- TaIrSi [Pnma], Hf substituting for Ta, 25% Hf: r2SCAN DOS within ~0.4 eV of E_F 0.368 states/eV per atom
- WRh3 [P6_3/mmc, hexagonal], In_{Rh}, site fraction 1/18: r2SCAN+SOC (remark: doubtful: the average over energy may be far from the value at the Fermi level itself, and can even change the other way) DOS within ~0.4 eV of E_F 0.678 states/eV per atom
- Y8P4TeSe3 [Imm2]: PBEsol DOS within ~0.4 eV of E_F 0.369 states/eV per atom, ΔE_mix vs. P63/mmc Y2PTe and P63/mmc Y2PSe 6.890 meV/atom
- PdV2S2Se4 [C2/m], neutral V vacancy, 27-atom cell: r2SCAN+rVV10 DOS within ~0.4 eV of E_F 0.251 states/eV per atom
- ScZr2Fe [P4mm, tetragonal], Hf_{Zr} (13-fold site), site fraction 1/16: PBEsol DOS within ~0.4 eV of E_F 1.034 states/eV per atom
- Mn2Co3NiAu2N [Fmm2, orthorhombic]: LDA DOS within ~0.4 eV of E_F 0.971 states/eV per atom, spin polarization P close to the Fermi level -14.50 %, largest single-site spin moment (m_max) 2.768 μ_B
- Ta3Cu [Pm-3n]: r2SCAN DOS within ~0.4 eV of E_F 1.100 states/eV per atom
- HfPtAl [P-62m, hexagonal], Pd_{Pt} (next to 3 Al and 6 Hf), site fraction 1/9: PBEsol DOS within ~0.4 eV of E_F 0.361 states/eV per atom